## ordered Sc0.125Al0.875N (space group No. 8), arsenic on the scandium site (AsSc), an ordered alloy
r2SCAN with HSE06 band edges results
remark: the host's gap may be too narrow
transition level (+2/0) above Ev: 3.52 eV
transition level (+2/0) below Ec: 1.82 eV
transition level (0/-2) above Ev: 4.82 eV
transition level (0/-2) below Ec: 0.53 eV

## Sn_W–V_Se complex in free-standing monolayer 2H-WSe2
r2SCAN+rVV10+SOC results
remark: such values missed their lab check
double acceptor level (-1/-2) above Ev: 1.53 eV
double acceptor level (-1/-2) below Ec: -0.12 eV
(-1/-2) charge transition level relative to the vacuum level: -3.56 eV

## gallium(III) nitride, oxygen on the nitrogen site neighboring germanium on the gallium site (ON–GeGa), in its lowest form at each charge
r2SCAN results
remark: the pair may not be bound; its two charges lie on unlike sites or axes; not checked against measurements
transition level (+2/0) above Ev: 2.03 eV
pressure derivative of the (+2/0) level position above the valence-band maximum: 9 meV/GPa
rate of change with pressure of EC − ET for the (+2/0) level: 27 meV/GPa

## ordered GeSe0.75S0.25 (space group No. 2), aluminum on the germanium site (AlGe), an ordered alloy, on the 2i site with 1 S + 2 Se neighbours at a mean 2.53 Å
r2SCAN+rVV10 with HSE06 band edges results
remark: a charge may not be stable; this method missed its lab check
donor level (+1/0) above Ev: 0.58 eV
donor level (+1/0) below Ec: 0.87 eV
acceptor level (0/-1) above Ev: 0.79 eV
acceptor level (0/-1) below Ec: 0.67 eV

## cubic diamond (carbon), hydrogen at an interstitial site neighboring a substitutional arsenic dopant (H_i–As_C), in its lowest form at each charge
DD-r2SCAN results
remark: the pair may not be bound
donor level (+1/0) above Ev: 2.71 eV
pressure derivative of the (+1/0) level position above the valence-band maximum: -11 meV/GPa
rate of change with pressure of EC − ET for the (+1/0) level: 17 meV/GPa

## beta-Ga2O3 (space group C2/m), As on O's site, on the O site with 3 Ga neighbours at a mean 1.87 Å, net spin 1 μB at charge +2 and 0 μB at charge +1, in a metastable form at charge +2
HSE06 results
remark: one charge is never the lowest (negative U)
double donor level (+2/+1) above Ev: 1.24 eV
double donor level (+2/+1) below Ec: 2.97 eV

## β-silicon nitride, hydrogen at an interstitial site neighboring a silicon antisite on the nitrogen site (H_i–Si_N), in its lowest form at each charge
HSE06 results
remark: the pair may not be bound; not checked against measurements
transition level (0/-2) above Ev: 4.48 eV
pressure derivative of the (0/-2) level position above the valence-band maximum: -10 meV/GPa
rate of change with pressure of EC − ET for the (0/-2) level: 23 meV/GPa

## β-MoSi2 (space group P6222), Bi on Si's site
HSE06 results
remark: an unsure finite-size correction; spin-orbit coupling matters here, and is left out; a less sure level; may be too deep; this method missed its lab check
donor level (+1/0) above Ev: 0.50 eV
donor level (+1/0) below Ec: 0.03 eV

## monoclinic hafnium dioxide, bromine on the oxygen site (BrO), on the O site with 3 Hf neighbours at a mean 2.08 Å, net spin 1 μB at charge 0 and 0 μB at charge -1
DD-r2SCAN results
acceptor level (0/-1) above Ev: 6.08 eV
acceptor level (0/-1) below Ec: 0.50 eV

## S monovacancy in a freestanding 2H-phase WS2 monolayer
dielectric-dependent range-separated hybrid r2SCAN results
remark: such values missed their lab check
acceptor level (0/-1) above Ev: 2.29 eV
acceptor level (0/-1) below Ec: 0.64 eV
(0/-1) charge transition level relative to the vacuum level: -4.14 eV

## trigonal yttrium oxyfluoride, ruthenium at an interstitial site (Ru_i)
HSE06 results
remark: a lower state may be missing; less sure for a partly filled d or f shell; the host's gap may be too narrow; this method missed its lab check
transition level (0/-2) above Ev: 5.72 eV
transition level (0/-2) below Ec: 0.91 eV

## MgAl2O4 spinel (space group Fd-3m), interstitial F
G0W0 from r2SCAN + r2SCAN relaxation energies results
remark: a lower state may be missing; the host's gap may be too narrow; the carriers probably lie mostly on the host's atoms; not converged with the cell's size; not checked against measurements
transition level (+1/-1) above Ev: 3.24 eV

## substitutional defect Mn_Zr in an unsupported 1T-ZrSe2 sheet one monolayer thick
dielectric-dependent range-separated hybrid r2SCAN results
remark: such values missed their lab check
acceptor level (0/-1) above Ev: 0.84 eV
acceptor level (0/-1) below Ec: 0.99 eV
(0/-1) charge transition level relative to the vacuum level: -5.66 eV
double acceptor level (-1/-2) above Ev: 1.31 eV
double acceptor level (-1/-2) below Ec: 0.51 eV
(-1/-2) charge transition level relative to the vacuum level: -5.19 eV

## IGZO (space group No. 10), sulfur on the oxygen site (SO), with its cations ordered, on the O site with 1 Ga + 3 In neighbours at a mean 2.15 Å, net spin 1 μB at charge +1 and 0 μB at charge 0, in a metastable form at charge +1
DD-r2SCAN results
remark: one charge is never the lowest (negative U)
donor level (+1/0) above Ev: 0.99 eV
donor level (+1/0) below Ec: 3.10 eV

## substitutional defect S_Zr in an unsupported 1T-ZrS2 sheet one monolayer thick
HSE06 results
remark: such values missed their lab check
transition level (0/-2) above Ev: 1.86 eV
transition level (0/-2) below Ec: 0.19 eV
(0/-2) charge transition level relative to the vacuum level: -5.25 eV

## an extra Pb atom in amorphous Si3N4, mean over cells' lowest sites
PBEsol on r2SCAN geometries results
remark: not checked against measurements; a learned potential made the glass; the guest binds to a flaw of the glass in some cells
transition level (+2/0) above Ev: 1.04 eV

## silicon, fluorine at an interstitial site (F_i), in its lowest form at each charge
r2SCAN results
transition level (+1/-1) above Ev: 0.55 eV
pressure derivative of the (+1/-1) level position above the valence-band maximum: -25 meV/GPa
rate of change with pressure of EC − ET for the (+1/-1) level: 7 meV/GPa

## O2 on S's site in free-standing monolayer 1T-PtS2
HSE06 results
remark: such values missed their lab check
donor level (+1/0) above Ev: -0.17 eV
donor level (+1/0) below Ec: 2.85 eV
(+1/0) charge transition level relative to the vacuum level: -7.18 eV
acceptor level (0/-1) above Ev: 2.74 eV
acceptor level (0/-1) below Ec: -0.05 eV
(0/-1) charge transition level relative to the vacuum level: -4.28 eV

## rhombohedral germanium monotelluride, nitrogen at an interstitial site (N_i)
HSE06 + a hydrogenic model with r2SCAN's band mass results
remark: a lower state may be missing; spin-orbit coupling matters here, and is left out; this method missed its lab check
acceptor level (0/-1) above Ev: 0.00 eV
acceptor level (0/-1) below Ec: 0.72 eV

## quartz (silicon dioxide) (space group No. 154), carbon at an interstitial site (C_i), net spin 0 μB at charge 0 and 1 μB at charge -1
DD-r2SCAN results
acceptor level (0/-1) above Ev: 7.39 eV
acceptor level (0/-1) below Ec: 3.19 eV

## B-tantalum(V) oxide (space group No. 15), molybdenum on the tantalum site (MoTa)
DD-RSH-CAM results
remark: less sure for a partly filled d or f shell; a charge may not be stable
acceptor level (0/-1) above Ev: 3.85 eV
acceptor level (0/-1) below Ec: 1.81 eV
double acceptor level (-1/-2) above Ev: 4.09 eV
double acceptor level (-1/-2) below Ec: 1.57 eV

## ferroelectric LN, arsenic at an interstitial site (As_i)
HSE06 results
remark: a lower state may be missing; an unsure finite-size correction; the host's gap is unsure; the guest may have taken a host atom's site; this method missed its lab check
transition level (+5/+3) above Ev: 2.97 eV
transition level (+5/+3) below Ec: 2.26 eV

## cristobalite-like germanium diselenide (space group No. 122), magnesium at an interstitial site (Mg_i)
HSE06 results
remark: a lower state may be missing; the host's gap may be too narrow; this method missed its lab check
transition level (+2/0) above Ev: 1.49 eV
transition level (+2/0) below Ec: 0.99 eV

## gallium(III) phosphide, phosphorus antisite on the gallium site (PGa), in its lowest form at each charge
DD-r2SCAN results
remark: not checked against measurements
donor level (+1/0) above Ev: 1.27 eV
pressure derivative of the (+1/0) level position above the valence-band maximum: -8 meV/GPa
rate of change with pressure of EC − ET for the (+1/0) level: -9 meV/GPa